DFT results

[DFT-PBEsol] single Al adatom at a triangular-microfacet step edge (B step) on the (111) face of Pt: distance to the nearest Pt atom (at the step's foot) = 2.42 Å, Bader charge (at the step's foot) = 1.68 e, magnitude of its Hirshfeld spin moment (at the step's foot) = 0.00 μB